Cd3BeS2Se2 (#160) by HSE06 -> lowest Γ-point phonon frequency excluding acoustic modes (imaginary reported as negative) 30.71 1/cm
ScZr2MgN (P4/mmm), +0.8% biaxial strain in the (001) plane by r2SCAN -> lowest Γ-point phonon frequency excluding acoustic modes (imaginary reported as negative) 183.5 1/cm
In3BSbAs3 (#38) by LDA -> lowest Γ-point phonon frequency excluding acoustic modes (imaginary reported as negative) 34.60 1/cm
TaWSe3Te (#156), under biaxial strain of +3% in the (0001) plane by r2SCAN+rVV10 -> lowest Γ-point phonon frequency excluding acoustic modes (imaginary reported as negative) 18.53 1/cm
LuPd (#63), lattice parameters set to YPd values by PET-MAD-S 1.6 (machine-learned potential) -> lowest Γ-point phonon frequency excluding acoustic modes (imaginary reported as negative) 77.38 1/cm
Au4Cu3 (#139) by SevenNet-l3i5 (machine-learned potential) -> lowest Γ-point phonon frequency excluding acoustic modes (imaginary reported as negative) 34.04 1/cm
Au2CdSnSeSTe2 (#8) by r2SCAN -> lowest Γ-point phonon frequency excluding acoustic modes (imaginary reported as negative) -33.47 1/cm
Cd3SnSe4 (#121), +2% strain along the [100] axis, no transverse cell relaxation by r2SCAN -> lowest Γ-point phonon frequency excluding acoustic modes (imaginary reported as negative) 37.41 1/cm